Computed values

Calculations on YLuAl6 (space group P-6m2) with PBEsol yield a computed band gap of 0.00 eV. With HSE12, we obtain for SrPd2SiSb (space group I4mm) an elastic constant C33 of 136.9 GPa, an elastic constant C44 of 38.52 GPa, a Poisson's ratio (Hill average) of 0.322, a longitudinal speed of sound in a polycrystal of 4.357 km/s, a transverse speed of sound in a polycrystal of 2.234 km/s and an elastic Debye temperature of 271.0 K.